DFT results

Formula  Case  Method  Remark  QCC C_Q for In-115 [MHz]  Quadrupolar asymmetry
amorphous In-Ga-Zn-O (In:Ga:Zn = 10:1:1)  In atom (neighbours O at 2.13, 2.16, 2.23, 2.23 and 2.51 Å; H at 1.85 Å; nearest metal In at 3.27 Å; 1.85 Å from the defect) at an O vacancy holding one H (charge -1; as H on metal; the missing O was bonded to 3 In; nearest metals In at 2.1 Å, In at 2.1 Å, In at 3.1 Å, In at 3.6 Å and Ga at 3.7 Å)  LAK on r2SCAN geometries  such values missed their lab check, which had only other elements; a learned potential made the glass; it may ionize in a larger cell; metals trap two of the electrons, and in HSE06 such forms are almost never as stable as charge +1; includes a lasting rearrangement of the glass  -274  0.78